Compound	System	Functional	Remark	Result
a-InGaZnO (In:Ga:Zn = 3:2:1)	O atom (bonded to 2 In, 1 Ga and 1 Zn; 3.39 Å from the defect) at interstitial H (charge +1; as a hydroxyl; nearest metals Ga at 2.4 Å, In at 2.6 Å, Ga at 2.7 Å, Ga at 3.1 Å and Ga at 3.2 Å)	r²SCAN	such values missed their lab check; a learned potential made the glass; includes a lasting rearrangement of the glass; the sign means little, as η is near 1	oxygen-17 quadrupolar coupling C_Q -4.11 MHz; EFG asymmetry parameter η 0.93
amorphous indium gallium oxide with an atomic In:Ga ratio of 1:2	O atom (bonded to 2 In and 1 Ga; 2.61 Å from the defect) at an O vacancy holding two H (charge +2; as one H on metal and a hydroxyl; the missing O was bonded to 2 Ga; nearest metals Ga at 1.8 Å, Ga at 2.0 Å, Ga at 2.7 Å, In at 3.3 Å and In at 3.5 Å)	r²SCAN	such values missed their lab check; a learned potential made the glass	oxygen-17 quadrupolar coupling C_Q 5.77 MHz; EFG asymmetry parameter η 0.51
amorphous gallium zinc oxide with an atomic Ga:Zn ratio of 5:1	O atom (bonded to 2 Ga and 1 Zn; 2.60 Å from the defect) at interstitial H (charge +1; as a hydroxyl; nearest metals Ga at 2.4 Å, Ga at 2.5 Å, Ga at 2.9 Å, Ga at 3.1 Å and Zn at 3.3 Å)	LAK on r²SCAN geometries	such values missed their lab check; a learned potential made the glass	oxygen-17 quadrupolar coupling C_Q 4.40 MHz
amorphous indium gallium oxide with an atomic In:Ga ratio of 2:1	O atom (neighbours Ga at 1.91 Å (which has 4 O), In at 2.15 Å (4 O), In at 2.23 Å (6 O), In at 2.30 Å (5 O); 2.61 Å from the defect) at an O vacancy with one H 2.6 Å away (charge -1; as H on metal; the missing O was bonded to 3 In and 1 Ga; the metals nearest to the vacant site are In at 1.7 Å, Ga at 2.2 Å, In at 2.2 Å, Ga at 2.5 Å and Ga at 3.5 Å)	LAK on r²SCAN geometries	such values missed their lab check; a learned potential made the glass; metals trap two of the electrons, and in HSE06 such forms are almost never as stable as charge +1; the sign means little, as η is near 1	oxygen-17 quadrupolar coupling C_Q -1.67 MHz; EFG asymmetry parameter η 0.90
amorphous Ga-Zn oxide (Ga:Zn = 1:1)	O atom (bonded to 1 Ga and 2 Zn; 3.86 Å from the defect) at interstitial H (charge -1; as a hydroxyl; nearest metals Zn at 2.6 Å, Ga at 2.6 Å, Zn at 2.7 Å, Zn at 2.8 Å and Ga at 2.9 Å)	LAK on r²SCAN geometries	such values missed their lab check; a learned potential made the glass; metals trap two of the electrons	oxygen-17 quadrupolar coupling C_Q 4.68 MHz
amorphous gallium zinc oxide with an atomic Ga:Zn ratio of 2:1	O atom (bonded to 2 Ga and 1 Zn; 2.82 Å from the defect) at an O vacancy (charge 0; the missing O was bonded to 2 Ga and 1 Zn; nearest metals Ga at 1.4 Å, Ga at 1.5 Å, Zn at 2.1 Å, Zn at 3.1 Å and Ga at 3.1 Å)	LAK on r²SCAN geometries	such values missed their lab check; a learned potential made the glass	oxygen-17 quadrupolar coupling C_Q 5.64 MHz
amorphous indium gallium oxide with an atomic In:Ga ratio of 3:1	O atom (bonded to 3 In; 2.82 Å from the defect) at interstitial H (charge -1; as a hydroxyl; nearest metals In at 2.5 Å, In at 2.5 Å, In at 2.6 Å, In at 2.8 Å and In at 3.2 Å)	LAK on r²SCAN geometries	such values missed their lab check; a learned potential made the glass; metals trap two of the electrons, and in HSE06 such forms are almost never as stable as charge +1; includes a lasting rearrangement of the glass	oxygen-17 quadrupolar coupling C_Q 3.94 MHz
amorphous In-Ga oxide (In:Ga = 1:1)	O atom (bonded to 1 In and 2 Ga; 2.06 Å from the defect) at an O vacancy (charge +2; the missing O was bonded to 1 In and 2 Ga; nearest metals Ga at 1.8 Å, In at 1.9 Å, Ga at 2.9 Å, Ga at 3.2 Å and In at 3.7 Å)	HSE06 on r²SCAN geometries	such values missed their lab check; a learned potential made the glass	oxygen-17 quadrupolar coupling C_Q 6.41 MHz
amorphous In-Ga-Zn oxide (In:Ga:Zn = 1:2:1)	O atom (bonded to 2 In, 1 Ga and 1 Zn; 3.71 Å from the defect) at an O vacancy holding one H (charge -1; as H on metal; the missing O was bonded to 1 In, 1 Ga and 1 Zn; nearest metals Zn at 1.7 Å, Ga at 1.9 Å, In at 2.6 Å, Ga at 3.0 Å and Ga at 3.4 Å)	LAK on r²SCAN geometries	such values missed their lab check; a learned potential made the glass; it may ionize in a larger cell; metals trap two of the electrons, and in HSE06 such forms are almost never as stable as charge +1	oxygen-17 quadrupolar coupling C_Q 3.63 MHz
a-InGaZnO (In:Ga:Zn = 1:4:1)	O atom (bonded to 2 In and 2 Ga; to 2 In and 1 Ga without the defect; 3.20 Å from the defect) at interstitial H (charge -1; as H on metal; nearest metals Ga at 1.8 Å, In at 1.9 Å, Ga at 2.2 Å, Ga at 3.2 Å and Ga at 3.3 Å)	LAK on r²SCAN geometries	such values missed their lab check; a learned potential made the glass; usually not the lowest form at this charge; includes a lasting rearrangement of the glass	oxygen-17 quadrupolar coupling C_Q 2.47 MHz
InGaZnO4 in the amorphous phase	O atom (bonded to 2 In, 1 Ga and 1 Zn; 2.53 Å from the defect) at an O vacancy holding one H (charge -1; as H on metal; the missing O was bonded to 2 In and 1 Zn; nearest metals In at 1.8 Å, In at 1.9 Å, Zn at 2.2 Å, Ga at 2.8 Å and Ga at 3.0 Å)	r²SCAN	such values missed their lab check; a learned potential made the glass; the structure isn't a minimum in HSE06; it may ionize in a larger cell; metals trap two of the electrons, and in HSE06 such forms are almost never as stable as charge +1	oxygen-17 quadrupolar coupling C_Q 2.97 MHz; EFG asymmetry parameter η 0.69
amorphous indium zinc oxide with an atomic In:Zn ratio of 1:2	O atom (bonded to 1 In and 3 Zn; 3.14 Å from the defect) at interstitial H (charge -1; as H on metal; nearest metals Zn at 1.6 Å, Zn at 1.7 Å, Zn at 3.2 Å, Zn at 3.2 Å and Zn at 3.2 Å)	LAK on r²SCAN geometries	such values missed their lab check; a learned potential made the glass; usually not the lowest form at this charge	oxygen-17 quadrupolar coupling C_Q -1.74 MHz
amorphous In-Ga-Zn oxide (In:Ga:Zn = 1:3:2)	O atom (bonded to 2 Ga and 1 Zn at 1.84 to 1.97 Å), defect-free, quenched sample 6	LAK on r²SCAN geometries	such values missed their lab check; a learned potential made the glass	oxygen-17 quadrupolar coupling C_Q 4.67 MHz
amorphous In-Zn oxide (In:Zn = 1:1)	O atom (bonded to 4 In; 2.75 Å from the defect) at an O vacancy holding one H (charge +1; as H on metal; the missing O was bonded to 3 In and 1 Zn; nearest metals Zn at 1.8 Å, In at 2.2 Å, In at 2.3 Å, In at 2.8 Å and In at 2.9 Å)	r²SCAN	such values missed their lab check; a learned potential made the glass	oxygen-17 quadrupolar coupling C_Q -2.44 MHz; EFG asymmetry parameter η 0.79
amorphous In-Ga-Zn oxide (In:Ga:Zn = 1:1:2)	O atom (bonded to 1 Ga and 2 Zn; 2.92 Å from the defect) at an O vacancy (charge +2; the missing O was bonded to 1 Ga and 2 Zn; nearest metals Zn at 2.4 Å, Zn at 2.5 Å, Ga at 3.0 Å, Zn at 3.1 Å and Ga at 3.3 Å)	HSE06 on r²SCAN geometries	such values missed their lab check; a learned potential made the glass	oxygen-17 quadrupolar coupling C_Q 5.46 MHz
a-InGaZnO (In:Ga:Zn = 2:1:2)	O atom (bonded to 2 In and 1 Ga; to 3 In and 1 Ga without the defect; 2.75 Å from the defect) at an O vacancy (charge +2; the missing O was bonded to 2 In, 1 Ga and 1 Zn; nearest metals Ga at 2.1 Å, Zn at 2.4 Å, In at 2.4 Å, In at 2.7 Å and Ga at 3.0 Å)	HSE06 on r²SCAN geometries	such values missed their lab check; a learned potential made the glass; includes a lasting rearrangement of the glass	oxygen-17 quadrupolar coupling C_Q 3.39 MHz
amorphous indium zinc oxide with an atomic In:Zn ratio of 2:1	O atom (bonded to 2 In and 2 Zn; 3.95 Å from the defect) at an O vacancy (charge 0; the missing O was bonded to 3 In and 1 Zn; nearest metals In at 1.2 Å, In at 2.2 Å, In at 2.4 Å, Zn at 2.6 Å and In at 3.6 Å)	LAK on r²SCAN geometries	such values missed their lab check; a learned potential made the glass; it may ionize in a larger cell	oxygen-17 quadrupolar coupling C_Q 3.23 MHz
amorphous In-Ga-Zn oxide (In:Ga:Zn = 2:3:1)	O atom (bonded to 1 In, 1 Ga and 2 Zn; 3.75 Å from the defect) at interstitial H (charge -1; as H on metal; nearest metals Zn at 1.6 Å, Zn at 1.8 Å, In at 2.6 Å, Ga at 3.1 Å and Ga at 3.4 Å)	LAK on r²SCAN geometries	such values missed their lab check; a learned potential made the glass; usually not the lowest form at this charge; includes a lasting rearrangement of the glass	oxygen-17 quadrupolar coupling C_Q -2.87 MHz
amorphous indium zinc oxide with an atomic In:Zn ratio of 5:1	O atom (bonded to 4 In; 2.84 Å from the defect) at interstitial H (charge +1; as a hydroxyl; nearest metals In at 2.6 Å, In at 2.6 Å, In at 2.6 Å, In at 2.8 Å and In at 3.4 Å)	r²SCAN	such values missed their lab check; a learned potential made the glass; the sign means little, as η is near 1	oxygen-17 quadrupolar coupling C_Q -2.76 MHz; EFG asymmetry parameter η 0.94
amorphous Ga-Zn oxide (Ga:Zn = 1:5)	O atom (bonded to 3 Zn; 3.72 Å from the defect) at interstitial H (charge -1; as H on metal; nearest metals Zn at 1.6 Å, Zn at 1.8 Å, Zn at 3.1 Å, Zn at 3.2 Å and Ga at 3.3 Å)	HSE06 on r²SCAN geometries	such values missed their lab check; a learned potential made the glass; usually not the lowest form at this charge	oxygen-17 quadrupolar coupling C_Q 4.89 MHz
amorphous In-Ga-Zn oxide (In:Ga:Zn = 2:1:3)	O atom (bonded to 2 In, 1 Ga and 1 Zn; 3.80 Å from the defect) at interstitial H (charge +1; as a hydroxyl; nearest metals In at 2.5 Å, In at 2.7 Å, In at 2.8 Å, Zn at 2.9 Å and Zn at 3.1 Å)	r²SCAN	such values missed their lab check; a learned potential made the glass	oxygen-17 quadrupolar coupling C_Q -1.52 MHz; EFG asymmetry parameter η 0.54
amorphous gallium zinc oxide with an atomic Ga:Zn ratio of 1:2	O atom (bonded to 1 Ga and 3 Zn at 1.84 to 2.08 Å), quenched sample no. 3, free of defects	r²SCAN with semicore states	such values missed their lab check; a learned potential made the glass	oxygen-17 quadrupolar coupling C_Q -3.37 MHz
a-InGaZnO (In:Ga:Zn = 2:1:1)	O atom (bonded to 1 In, 2 Ga and 1 Zn at 1.85 to 2.29 Å), quenched sample no. 8, free of defects	LAK on r²SCAN geometries	such values missed their lab check; a learned potential made the glass	oxygen-17 quadrupolar coupling C_Q -2.97 MHz
amorphous indium zinc oxide with an atomic In:Zn ratio of 1:5	O atom (bonded to 2 In and 2 Zn; 3.91 Å from the defect) at an O vacancy (charge +2; the missing O was bonded to 4 Zn; nearest metals Zn at 2.0 Å, Zn at 2.1 Å, Zn at 2.3 Å, Zn at 2.5 Å and Zn at 3.3 Å)	LAK on r²SCAN geometries	such values missed their lab check; a learned potential made the glass; includes a lasting rearrangement of the glass	oxygen-17 quadrupolar coupling C_Q 2.47 MHz